Within r2SCAN meta-GGA, SnGeBi₄Te₈ (P2/m) is found to have a reciprocal of the direction-averaged inverse hole effective mass of 0.354 m_0.